Calculated properties

crystal; case; functional; local magnetic moment on the As atom in charge state +4, within its PAW sphere [μ_B]
corundum (aluminum(III) oxide); As_O defect; DFT-r2SCAN; 0.40